With ωB97X-D3(BJ), we obtain for the transition state of the gas-phase silylation Mo(N(CH3)2)4 + SiH2Cl2 → Mo(N(CH3)2)3(SiHCl2) + HN(CH3)2 (singlet path, step 2 of 2) a distance between the Mo and N atoms whose bond is broken in the reaction of 2.15 Å, a Mayer bond order of the reaction's scissile Mo–N bond of 0.51, a distance between the H and Si atoms whose bond is broken in the reaction of 2.26 Å, a Mayer bond order of the reaction's scissile H–Si bond of 0.44, a molybdenum–silicon distance for the bond that the reaction forms of 3.91 Å and a MBO(Mo–Si) for the bond formed during the reaction of 0.10.